interstitial fluorine in amorphous indium gallium zinc oxide (In:Ga:Zn = 1:2:1) (mean over 3 sites with 1 In + 1 Ga + 1 Zn around the defect's anion) was studied in DFT-HSE06 (remark: a learned potential made the glass; not checked against measurements; a lower hop is often missed; one hop doesn't show how mobile it is), where its lowest single-hop barrier (charge -1, F moves to another place) equals 0.95 eV.
Within HISS, interstitial hydrogen in amorphous indium hafnium zinc oxide (In:Hf:Zn = 3:1:2) (mean across sites) (remark: a learned potential made the glass; not checked against measurements) is found to have a lowest single-hop barrier (charge +1, the proton moves to another O) of 0.73 eV.
Within DFT-HSE06, oxygen vacancy in amorphous In–Ga–Zn–O (In:Ga:Zn = 1:4:1) (mean across sites) (remark: a learned potential made the glass; not checked against measurements) is found to have a lowest single-hop barrier (charge +2, the vacancy moves) of 0.67 eV.
interstitial hydrogen in amorphous indium tin zinc oxide (In:Sn:Zn = 3:1:2) (mean across sites) was studied in HSE06 (relaxed in HSE06) (remark: a learned potential made the glass; not checked against measurements; in r2SCAN it would probably ionise first at some sites; a larger cell would probably lower r2SCAN's barrier at some sites), where its lowest single-hop barrier (charge -1, H moves among the metals) equals 0.81 eV.
interstitial chlorine in amorphous indium gallium zinc oxide (In:Ga:Zn = 10:1:1) (mean across sites) was studied in DFT-HSE06 (remark: a learned potential made the glass; not checked against measurements; a lower hop is often missed; one hop doesn't show how mobile it is), where its lowest single-hop barrier (charge -1, Cl moves to another place) equals 1.89 eV.
H interstitial in amorphous In2O3 (mean across sites) was studied in HISS (remark: a learned potential made the glass; not checked against measurements; in r2SCAN it would probably ionise first at some sites; a larger cell would probably lower r2SCAN's barrier at some sites), where its lowest single-hop barrier (charge -1, H moves among the metals) equals 0.74 eV.
interstitial hydrogen in amorphous aluminum tin zinc oxide (Al:Sn:Zn = 1:2:4) (mean across sites) was studied in DD-PBE0 (remark: a learned potential made the glass; not checked against measurements), where its lowest single-hop barrier (charge +1, the proton moves to another O) equals 0.64 eV.
H interstitial in amorphous In-Zn-O (In:Zn = 1:3) (average of 6 sites where the hydroxyl oxygen has 2 In and 1 Zn neighbors) was studied in DFT-HSE06 (remark: a learned potential made the glass; not checked against measurements), where its lowest single-hop barrier (charge +1, the proton moves to another O) equals 0.52 eV.